Task: estimate the hybrid DFT (HSE06) result for the calcium–calcium complex (Ca_Al–Ca_Al) in α-Al₂O₃ in R-3c, No. 167 (charge -1, spin 1/2, about C1 symmetry, nucleus: Al with 6 O at 1.84 to 1.99 Å, 1.85 Å from the atom with the most spin).
Answer: ²⁷Al quadrupolar coupling constant 2.75 MHz, quadrupolar asymmetry parameter η_Q 0.65, Voronoi atomic spin population ρ -0.002 electrons, site-projected net spin of s character (PAW sphere) -0.001 electrons and integrated p spin density inside the atomic PAW sphere -0.003 electrons

Q: What does PBEsol on HSE06 geometries give for the germanium–titanium complex (Ge_Al–Ti_Al) in w-AlN (charge -1, spin 1/2, about Cs symmetry, nucleus: Al with 4 N at 1.83 to 1.91 Å, 3.29 Å from the atom with the most spin, mean of 2 alike)?
A: The ²⁷Al quadrupolar coupling constant is -5.32 MHz and the Voronoi atomic spin population ρ is 0.004 electrons.